Calculated properties

Within r²SCAN, the (100) surface of ScMn2BC (space group Cmcm) (ending in ScMn2BC over ScMn2BC) is found to have a work function φ of 3.81 eV.
Within r²SCAN, the (001) surface of Sc5Co4Ni (space group P4/mmm) (ending in Sc over Co) is found to have a work function φ of 3.47 eV.